DFT results

formula & space group & case & method & result \\
\hline
In2AlAs3 & #119 & neutral In self-interstitial, 30-atom cell, chemical potentials of the pure elements & DFT (PBE) & energy of formation 2.72 eV \\
TiSi2-type titanium digermanide & - & (0 0 1)-oriented surface, 6.6 Å thick & DFT (PBE) & workfunction 3.97 eV \\